Calculated properties

## rhombohedral Y<sub>4</sub>PtZn<sub>2</sub>Al [R-3m, rhombohedral], (11-20) face, 7.5 Å film
hybrid DFT (HSE06) results
remark: doubtful: it includes the strain energy of another functional's geometry
surface energy per unit area: 1.13 J m⁻²

## monoclinic RuAsTe [P2<sub>1</sub>/c, monoclinic], (001) face, 8.8 Å film
optB88-vdW results
remark: doubtful: it includes the strain energy of another functional's geometry
surface energy per unit area: 1.21 J m⁻²

## Mg2SiO4 [I41/amd], As substituting for Mg, 1 in 8
DFT (PBEsol) results
substitution energy: 6.89 eV

## monoclinic NaSbSe<sub>2</sub> [C2/m, monoclinic]
DFT (r2SCAN) results
mean atomic volume: 25.7 Å3/atom

## IrCu3 [R-3m]
DFT (PBEsol) results
bulk modulus B<sub>0</sub>: 215 GPa

## monoclinic FeIr<sub>2</sub>Ga<sub>4</sub> [C2/m, monoclinic]
DFT (r2SCAN) results
near-Fermi-level density of states (DOS, window half-width ≈ 0.4 eV): 0.361 states/eV per atom
spin polarisation in the vicinity of the Fermi level: -36.34 %
largest atomic spin magnetic moment: 2.734 Bohr magnetons

## cubic PtZn<sub>7</sub> [Fm-3m, cubic]
optB88-vdW results
near-Fermi-level density of states (DOS, window half-width ≈ 0.4 eV): 0.254 states/eV per atom

## Cu<sub>2</sub>CrS<sub>4</sub>, iron substituting for copper (Fe<sub>Cu</sub>) in a sheet, 1 in 8
PET-OMat-S (machine-learned potential) results
substitution energy: -0.66 eV

## NiAs-type TiSe [P63/mmc], Sc substituting for Ti, 1 in 18
DFT (r2SCAN) results
near-Fermi-level density of states (DOS, window half-width ≈ 0.4 eV): 0.691 states/eV per atom

## orthorhombic Cd<sub>2</sub>YAg [Imm2, orthorhombic]
OFR2 results
calculated band gap: 0.00 eV

## orthorhombic CaY<sub>2</sub>Te<sub>3</sub> [Immm, orthorhombic], (010) face, 12.2 Å film
DFT (r2SCAN) results
average nearest-neighbor distance ⟨d<sub>NN</sub>⟩: 3.052 Å
slab thickness d between the centres of the outermost atoms: 9.805 Å
minimum atomic pair distance r<sub>min</sub>: 2.958 Å

## monoclinic Sr<sub>2</sub>LuNbO<sub>6</sub> [P2<sub>1</sub>/c, monoclinic], (010) face, 11.6 Å film
hybrid DFT (HSE06) results
surface energy per unit area: 1.16 J m⁻²

## tetragonal Hf<sub>2</sub>CoN<sub>2</sub> [I4/mmm, tetragonal], (001) face, 17.4 Å film
rMS-RPBEl results
remark: doubtful: it includes the strain energy of another functional's geometry
surface energy per unit area: 1.30 J m⁻²

## orthorhombic SnO<sub>2</sub> [Pnma, orthorhombic], (001) face, 16.9 Å film
rigid-ion Morse (force field) results
surface energy per unit area: 1.35 J m⁻²

## HgZn4S5 [I-4], neutral Hg vacancy, 40-atom cell, from the pure elements
hybrid DFT (HSE06) results
remark: doubtful: it includes the strain energy of another functional's geometry
formation energy: 4.03 eV

## tetragonal Y<sub>5</sub>SnSe<sub>4</sub> [I4/m, tetragonal]
DFT (PBEsol) results
mean atomic volume: 24.3 Å3/atom